DFT results

| Crystal | Functional | Remark | Energy of the substitutional Mg above the most stable state of Mg there [eV] | Energy of the pair of substitutional Mg and a vacancy on Cu sites above the most stable state of Mg there [eV] | Energy of the Mg interstitial or interstitialcy above the most stable state of Mg there [eV] |
|---|---|---|---|---|---|
| Mg grain boundary diffusion along the Σ9 (221)[11̄0] symmetric tilt boundary in fcc Cu | r2SCAN meta-GGA | this method missed its lab check | 0.00 | 0.05 | 0.86 |